hybrid DFT (HSE06) run on In3Al2P4Sb (space group Imm2), -0.8% uniaxial strain along [100] (remark: without LO-TO splitting) finished: ω_max(Γ) = 420 cm⁻¹